Calculated properties

Q: What does r2SCAN+rVV10 give for the etch step (*O)3SiF + Cl2(g) → (*O)2SiClF + *OCl (Cl2 breaking the Si-O back bond) on amorphous SiO2 film surface carrying 4.1 fluorine atoms per nm² (initial first coordination shell of one Si: F at 1.56 Å and O at 1.61, 1.62, 1.63 Å, in-plane cell area 1.45 nm²) (remark: one patch of a glass that a learned potential made; one site of one small amorphous model; the surface is metastable, as it has a lower form)?
A: The r(Si-Cl) at the TS, bond formed is 2.19 Å, the r(O-Cl) at the TS, bond formed is 2.40 Å, the Cl–Cl distance at the saddle point, bond broken by the reaction is 2.55 Å, the Si-O separation at the saddle point (bond broken in the reaction) is 2.08 Å and the lower limit of the imaginary vibrational frequency at the transition state is 58 cm^-1.

Q: What does r2SCAN+rVV10 give for the reaction SiH2Cl2 → SiH2Cl* + Cl* (dissociative adsorption) on clean (110) surface of Cu (in-plane supercell area 1.08 nm²)?
A: The TS bond length of the Si–Cl bond that is cleaved is 2.41 Å and the lower limit of the transition-state imaginary frequency is 80 cm^-1.

Q: What does r2SCAN+rVV10 give for the etch step (*Si)2(*SiCl)SiCl → the surface without it + SiCl2(g) (SiCl2 leaving, with its neighbour's Cl; doped with As; As in place of a subsurface Si, two bonds from the site) on Si(100)-(2×1):Cl with one Cl per dimer atom (A_cell = 1.18 nm²) (remark: the saddle covers only part of the step)?
A: The Si-Cl distance at the transition state (a bond that the reaction forms) is 2.31 Å, the scissile Si–Cl bond length in the transition structure is 2.76 Å, the Si-Si distance at the transition state (a bond that the reaction breaks, shortest of 3) is 2.36 Å and the Si-Si distance at the transition state (a bond that the reaction breaks, longest of 3) is 2.42 Å.

Q: What does r2SCAN+rVV10 give for the etch step (*Ge)2(*GeCl)SiCl + Cl(g) → (*Ge)2SiCl2 + *GeCl• (Cl• breaking the Si-Ge dimer bond, from the Si side) on (100)-(2×1) Si0.5Ge0.5 with one Cl on each dimer atom (initial first coordination shell of one Si: Cl at 2.04 Å and Ge at 2.38, 2.39, 2.46 Å, in-plane cell area 1.22 nm²) (remark: its electronic state is in doubt; one random arrangement of the alloy)?
A: The r(Si-Cl) at the TS, bond formed is 2.10 Å, the Si-Ge separation at the saddle point (bond broken in the reaction) is 2.66 Å and the lower limit of the imaginary vibrational frequency at the transition state is 52 cm^-1.